Computed values

| formula | symmetry | functional | ε_1 at 633 nm | dielectric loss factor ε″ at 633 nm wavelength |
|---|---|---|---|---|
| rhombohedral YMgRh4Sb2 | R-3m, No. 166 | r²SCAN | -0.06 | 17 |